Calculated properties

formula  space group  system  theory  remark  result
silanol-terminated SiO2 (α-cristobalite, (101) face) with 4.9 single ≡Si–OH sites per nm²  -  C atom (in C2H7AlN; bonded to 2 H, C and Al) of the adsorbed product of the step O-AlEt2* + NH3 → O-AlEt(NH2)* + C2H6 (earlier: AlEt3 monomer binds at O-H and loses Et as C2H6), coverage 0.61 per nm²  HSE06 ΔSCF on r²SCAN+rVV10 geometries  not checked against measurements; the product may have lower forms  core-level C 1s binding-energy shift (relative to C bonded to 2 H, C and Al in gaseous AlEt3) -0.36 eV
outward N diffusion at Cu(111)  -  2.0 N atoms/nm², from its most stable site 2.15 to 4.3 Å deep to that up to 2.15 Å deep  BEEF-vdW + harmonic transition-state theory on rescaled rev-vdW-DF2 geometries and vibrations  -  log10 of the rate constant in s⁻¹ (200 °C) -0.9; log10 of the rate constant in s⁻¹ (300 °C) 1.5; log10 of the rate constant in s⁻¹ (400 °C) 3.2
the aqueous cleavage of the Si-Cl bond of Si(OH)3-Cl by F⁻  -  3 further explicit waters, etchant at 1 mol/L, associative path  ωB97M-V/SMD//B3LYP-D4  this method missed its lab check; the change with temperature is unreliable  Gibbs energy barrier at 80 °C (largest rise from the reactants or any minimum reached first) 35.8 kJ/mol; log10 of the Eyring rate per bond in s⁻¹ (80 °C, 1 mol/L of etchant) 7.6
In-Ga-Zn oxide (amorphous, 3:1:1 metal atomic ratio)  -  O atom (bonded to 1 In and 2 Ga at 1.80 to 2.11 Å), defect-free, quenched sample 3  LAK on r²SCAN geometries  such values missed their lab check; a learned potential made the glass  quadrupole coupling C_Q of ¹⁷O 3.61 MHz
gas-phase dissociation Zn(CH2SiMe3)Cl → ZnCl + CH2SiMe3  -  -  PBE0-D3(BJ)//ωB97X-D3(BJ)  not checked against measurements  bond dissociation energy at 0 K 3.14 eV
bare platinum(111)  -  reaction [C5H6O2]H* + MoCl5 → [C5H6O2]MoCl4* + HCl at a full inhibitor layer of acetylacetone (enol) (bound by Hacac → C5H7O2* + ½ H2; 2.4 per nm²), 1.67 nm² cell, gas at 10 Pa  transition-state theory on optB88-vdW//r²SCAN+rVV10  not checked against measurements; with estimated vibrations  Arrhenius activation energy of the reaction from the adsorbed state (400 °C) 0.80 eV; log10 of the rate constant of the reaction from the adsorbed state in s⁻¹ (400 °C) 7.3; log10 of the reverse rate constant in s⁻¹ (400 °C) 9.6; Arrhenius activation energy of desorption of the gaseous product (400 °C) 0.38 eV; log10 of the rate constant of desorption of the gaseous product in s⁻¹ (400 °C) 12.7; log10 of the reaction probability per collision (400 °C) -4.7
the gas-phase addition MoO2F2 + BCl3 → MoO(BCl2O)ClF2  -  -  PW6B95-D3(BJ)//ωB97X-D3(BJ)  not checked against measurements  reaction enthalpy at 298 K -79.1 kJ/mol
In-Ga-Zn oxide (amorphous, 1:3:6 metal atomic ratio)  -  O atom (bonded to 3 Ga and 1 Zn; 3.01 Å from the defect) at an O vacancy holding one H (charge -1; as H on metal; the missing O was bonded to 1 Ga and 3 Zn; nearest metals Ga at 1.8 Å, Zn at 1.9 Å, Zn at 2.2 Å, Zn at 2.6 Å and Zn at 3.3 Å)  r2SCAN  such values missed their lab check; a learned potential made the glass; metals trap two of the electrons, and in HSE06 such forms are almost never as stable as charge +1  quadrupole coupling C_Q of ¹⁷O -2.30 MHz; field-gradient asymmetry η 0.38
cyclo[CH2CH2CH2CH2CH2]* on Al/Rh-terminated RhAl(110)  -  -  RPBE//rev-vdW-DF2  the same calculation in rev-vdW-DF2 missed its lab check  adsorption energy (negative if bound) 0.27 eV; formation energy (against CH4(g) and H2(g)) 4.38 eV
splitting of a free Zr(O)H molecule into neutral ZrH and O fragments  -  -  r²SCAN-D4//ωB97X-D3(BJ)  not checked against measurements; a ground state's spin is unsure  bond dissociation energy at 0 K 7.87 eV
aqueous conversion of [In(C2H4NO2)(H2O)4]²⁺ (octahedral, singlet, ligand bound by 1 O on N and 1 carbonyl O, protonated at amide N) to [In(C2H4NO2)(H2O)5]²⁺ (pentagonal bipyramidal, singlet, ligand bound by 1 O on N and 1 carbonyl O, protonated at amide N)  -  balanced by liquid water; ligand, in any protonation state: acetohydroxamate  ωB97M-V/SMD//B3LYP-D4 with 12 explicit outer waters and a learned potential's vibrations  not checked against measurements; unsure by about 10 kJ/mol  standard Gibbs energy change at 25 °C 17.0 kJ/mol
ZrCl4 on a Ge(100)-(2×1) slab whose dimer atoms each carry one Cl  -  coverage 0.78 per nm², intact  rev-vdW-DF2//r²SCAN+rVV10  not checked against measurements  adsorption energy (negative if bound) -0.30 eV
aqueous binding of C4H5NO4²⁻ to [Co(H2O)6]²⁺ yielding [Co(C4H5NO4)(H2O)3] + 3 H2O  -  ligand, in any protonation state: iminodiacetate  LC-ωPBE-D3(BJ)/SMD//B3LYP-D4 with no outer waters  the same calculation in ωB97M-V/SMD missed its lab check; the method's mean absolute error on like measurements is 8.8 log units  log10 of the binding constant at 25 °C 22.9
elementary step *SiClN(C(CH3)(NCH(CH3)2))(CH(CH3)2) → *iPr-amd + *SiCl on δ-Ni2Si(100) (Ni-terminated, axes b < a < c)  -  iPr-amd: N,N'-diisopropylacetamidinate  rev-vdW-DF2  not checked against measurements  reaction energy (each species adsorbed separately) 0.19 eV
InGaZnO4  P2/m  Li on Zn's site next to Sn on Ga's site, with its cations ordered, in its lowest form at each charge  HSE06  the supercell may bias an open shell's anisotropy; not checked against measurements  transition level above the valence band top at a hydrostatic volume change of -1.5% (+1/0) 0.185 eV; transition level above the valence band top at a hydrostatic volume change of +1.5% (+1/0) 0.290 eV; transition level above the valence band top at -2% biaxial strain in the (001) plane (+1/0) 0.283 eV; transition level above the valence band top at +2% biaxial strain in the (001) plane (+1/0) 0.181 eV; transition level above the valence band top at -1% strain under uniaxial stress along [100] (+1/0) 0.244 eV; transition level above the valence band top at +1% strain under uniaxial stress along [100] (+1/0) 0.232 eV
bare Mo(110) versus α-cristobalite SiO2(101) with 4.9 Si-H per nm²  -  initial uptake of MoCl5 after the inhibitor aniline (100 Pa; a layer with a one-molecule gap in each cell wherever it stays), precursor at 10 Pa  transition-state theory on r²SCAN+rVV10 (no better than guessing on published processes)  this method missed its lab check on sticking probabilities; first steps on ideal surfaces, not a film's selectivity; the limits are for a further step that takes 1 s or no time; this approach missed its lab check on selectivity; uptake on Mo(110) may be too high  lower limit of log10 of the uptake rate on Mo(110) over that on H-terminated cristobalite (250 °C) 9; lower limit of log10 of the uptake rate on Mo(110) over that on H-terminated cristobalite (400 °C) 8; lower limit of log10 of the uptake rate on Mo(110) over that on H-terminated cristobalite (550 °C) 7.4; upper limit of log10 of the uptake rate on Mo(110) over that on H-terminated cristobalite (250 °C) 13.2; upper limit of log10 of the uptake rate on Mo(110) over that on H-terminated cristobalite (400 °C) 11.3; upper limit of log10 of the uptake rate on Mo(110) over that on H-terminated cristobalite (550 °C) 10.1
diffusion of the Co vacancy along the coincidence interface of Si-terminated CoSi2(111) with Ti(0001)  -  matched at 7:12 surface cells, rotated by 10.9°, Ti strained by -2.2% and -2.2%  RPBE  the same calculation in r2SCAN missed its lab check; an idealized interface; may depend on the cell's width; metastable, as the host can rebuild around the defect; not relaxed in its magnetic state; the interface was relaxed in a higher electronic state  migration barrier (along [-101]) 2.38 eV; migration barrier (along [1-21]) 2.38 eV; migration barrier in the easiest direction minus the bulk's 0.06 eV; migration barrier in the easiest direction minus the bulk's, plus the segregation energy -0.20 eV
TiBr4* on Si-terminated C54-TiSi2(111) precovered by Br* at 8.8 nm⁻²  -  1.36 nm² cell  r²SCAN+rVV10//rev-vdW-DF2  the same calculation in rev-vdW-DF2 missed its lab check on clean surfaces; the surface itself rearranges; it may split as it lands; the layer has a lower arrangement that the search missed; the search may have missed a lower arrangement of the layer; may include a further rebuilding of the surface; the layer is metastable  adsorption energy (negative if bound) -0.49 eV
CH3I adsorbate on the Al/Ni-terminated NiAl(110) facet  -  -  RPBE//rev-vdW-DF2  the same calculation in rev-vdW-DF2 missed its lab check  adsorption energy (negative if bound) 0.10 eV; formation energy (against CH4(g), HI(g) and H2(g)) 0.83 eV
interface between hcp Ti(0001) and bcc Mo(110)  -  the lowest in energy of 3 small samples, listed from the bottom up, matched at 14:15 surface cells, strained by up to 0.7%, close-packed rows parallel, with about 50% of the atoms exchanged at random between the two interfacial planes  LDA + Landauer transport  the same calculation in r2SCAN missed its lab check on sharp joins of pure metals; the mixing is imposed, and needn't be stable; may not be converged; its magnetic state is unsure  specific resistance 2.14 fΩ m²; mean electron reflection probability (incident from the lower Ti) 57.3 %; mean electron reflection probability (incident from the upper Mo) 74.6 %; Landauer conductance per area 0.3089 ×10¹⁵ S/m²
amorphous carbon hydrogenated to 36 at.% H (model composition C96H54)  -  one Xe atom  rev-vdW-DF2 on r²SCAN+rVV10 geometries  not checked against measurements; the glass is a bond-switching model; in some cells the gas is partly an ion, which semilocal DFT favours  barrier to permeation (highest point of the easiest path through the glass, relative to the free gas, median over 5 cells) 4.16 eV; barrier to diffusion (highest point of the easiest path through the glass, relative to the lowest site, median over 5 cells) 3.81 eV
bare ruthenium(0001)  -  reaction TiI4 → TiI3* + I*, 1.01 nm² cell  optB88-vdW//r²SCAN+rVV10  r2SCAN+rVV10 missed its lab check on barriers; a lower path may exist  transition-state energy (relative to the separated reactants) -5.20 eV
H2O on fluorinated rutile TiO2(110) (5.2 terminal F and 5.2 bridging F per nm²)  -  coverage 0.87 per nm², intact  RPA@PBEsol//r²SCAN+rVV10  not checked against measurements; depends on the slab's thickness; the surface is metastable, as it has a lower form  adsorption energy (negative if bound) -0.36 eV
In-Ga-Zn oxide (amorphous, 2:1:1 metal atomic ratio)  -  H atom (neighbours In at 1.88 Å (which has 4 O), In at 2.26 Å (5 O); nearest O at 2.74 and 2.85 Å) at an O vacancy holding two H (charge +2; as one H on metal and a hydroxyl; the missing O was bonded to 4 In; nearest metals In at 2.0 Å, In at 2.3 Å, In at 2.4 Å, In at 2.7 Å and In at 3.6 Å)  LAK on r²SCAN geometries  such values missed their lab check, which had only other elements; a learned potential made the glass  quadrupole coupling C_Q of ²H 0.042 MHz; field-gradient asymmetry η 0.35
SiHOCH(CH2N(CH3)2)(CH3)(ad) → dmap(ad) + SiH(ad) on the Ni/Si termination of NiSi(111)  -  dmap: 1-dimethylamino-2-propoxide  harmonic transition-state theory on r²SCAN+rVV10//rev-vdW-DF2  the same calculation in rev-vdW-DF2 missed its lab check on barriers; the saddle has no imaginary mode on a rigid slab; the barrier may be too low, as DFT didn't follow the whole path  log10 of the backward rate constant in s⁻¹ (300 °C, per site at unit coverages) 2.8
amorphous In-Ga oxide (In:Ga = 2:1)  -  O atom (bonded to 2 In and 1 Ga; 2.67 Å from the defect) at interstitial H (charge -1; as H on metal; nearest metals In at 1.9 Å, In at 1.9 Å, Ga at 2.5 Å, Ga at 2.6 Å and In at 3.2 Å)  r2SCAN  not checked against measurements; a learned potential made the glass; usually not the lowest form at this charge; includes a lasting rearrangement of the glass; without the cell's charged background, about 0.2 eV higher per unit of positive charge; with the core hole its sign may differ  initial-state O 1s binding-energy shift (relative to its element's mean in the defect-free film) -0.19 eV; initial-state O 1s binding-energy shift (relative to the same atom without the defect) -0.25 eV
Y2Ru3Ge5  Ibam, No. 72  r2SCAN structure, axes c < a < b  r2SCAN  -  ballistic conductance per area (across the (001) plane) 0.117 ×10¹⁵ S/m²; ballistic conductance per area (across the (100) plane) 0.0803 ×10¹⁵ S/m²; ballistic conductance per area (across the (010) plane) 0.0485 ×10¹⁵ S/m²; ballistic conductance per area (across the (110) plane) 0.0723 ×10¹⁵ S/m²; ballistic conductance per area (across the (101) plane) 0.113 ×10¹⁵ S/m²; ballistic conductance per area (across the (011) plane) 0.108 ×10¹⁵ S/m²
amorphous Si3N4 with surface densities of 4.3 NH2 and 4.3 NH per nm²  -  reaction N-H* + HfCl4 → N-HfCl3* + HCl at a full inhibitor layer of acetylacetone (enol) (bound by Hacac + NH2* → C5H7O2* + NH3; 3.4 per nm²), 1.16 nm² cell  r²SCAN+rVV10  not checked against measurements; an unconfirmed saddle; its edge-sharing tetrahedra may be unusually reactive; one patch of a glass that a learned potential made; the slab has a lower form  transition-state energy (relative to the separated reactants) 1.61 eV; activation barrier (from the adsorbed state) 3.08 eV; shift of the transition-state energy by the inhibitor (inhibited less uninhibited surface, each at its best site) 2.90 eV
Si(111), with one H on each top Si atom  -  ordered monolayer of the alkyne C8H6 (Si-H* + R-C≡CH → Si-CH=CHR*, R = phenyl), 3.13 molecules per nm², 2 per cell  rev-vdW-DF2  this kind of calculation missed its lab check; such changes were mostly too negative  change in work function on coating (the step in the vacuum level, with no band bending) -0.81 eV
perovskite SrTiO3  -  (110) film clamped to the lattice of SrIrO3, space group Cc, pseudocubic axes a ≤ b  r²SCAN+rVV10  not checked against measurements; its symmetry isn't settled  lattice constant a 3.904 Å; lattice constant b 3.905 Å; lattice constant c 3.934 Å; volume per formula unit 59.95 Å³; mean bond angle at the anions that join octahedra 172.6 degrees; largest deviation of a cell angle from 90° 0.9 degrees
In-Ga-Zn oxide (amorphous, 4:1:1 metal atomic ratio)  -  O atom (bonded to 3 In and 1 Ga; 3.12 Å from the defect) at an O vacancy holding one H (charge -1; as H on metal; the missing O was bonded to 3 In and 1 Zn; nearest metals Ga at 1.7 Å, In at 1.7 Å, In at 2.5 Å, In at 2.9 Å and Zn at 3.2 Å)  r2SCAN  not checked against measurements; a learned potential made the glass; metals trap two of the electrons, and in HSE06 such forms are almost never as stable as charge +1; without the cell's charged background, about 0.2 eV higher per unit of positive charge; with the core hole its sign may differ  initial-state O 1s binding-energy shift (relative to its element's mean in the defect-free film) 0.19 eV; initial-state O 1s binding-energy shift (relative to the same atom without the defect) 0.05 eV
zinc-blende AlAs  F-43m  interstitial O  r²SCAN with HSE06 band edges  a further charge may be stable; a lower state may be missing  highest stable charge 0.00 e; lowest stable charge -2 e